compound	functional	remark	result
melt-quenched amorphous SiC:H (59 at.% Si, 30 at.% C and 11 at.% H, ρ = 2.535 g/cm³)	r²SCAN+rVV10	a learned potential made the glass; this method failed its lab check; its conductivities tend to be low	Allen-Feldman thermal conductivity at 600 K 0.948 W/(m·K)
melt-quenched amorphous Si23.2Zr9.5Sr6.6Mg2.1O26.9N31.6	r²SCAN+rVV10	a learned potential made the glass; this method failed its lab check; its conductivities tend to be low	Allen-Feldman thermal conductivity at 600 K 0.966 W/(m·K)
melt-quenched amorphous arsenic-tellurium-selenium (30 at.% As, 59 at.% Te and 11 at.% Se)	r²SCAN+rVV10	a learned potential made the glass; this method failed its lab check; its conductivities tend to be low	Allen-Feldman thermal conductivity at 100 K 0.123 W/(m·K); Allen-Feldman thermal conductivity at 150 K 0.127 W/(m·K); Allen-Feldman thermal conductivity at 200 K 0.129 W/(m·K); Allen-Feldman thermal conductivity at 250 K 0.130 W/(m·K); Allen-Feldman thermal conductivity at 400 K 0.131 W/(m·K); Allen-Feldman thermal conductivity at 500 K 0.131 W/(m·K)
an amorphous solid of 70.0% TeO2, 20.0% WO3, 10.0% La2O3 by moles	r²SCAN+rVV10	a learned potential made the glass; this method failed its lab check; its conductivities tend to be low	Allen-Feldman thermal conductivity at 100 K 0.300 W/(m·K); Allen-Feldman thermal conductivity at 150 K 0.376 W/(m·K); Allen-Feldman thermal conductivity at 200 K 0.428 W/(m·K); Allen-Feldman thermal conductivity at 250 K 0.465 W/(m·K); Allen-Feldman thermal conductivity at 400 K 0.527 W/(m·K); Allen-Feldman thermal conductivity at 500 K 0.548 W/(m·K)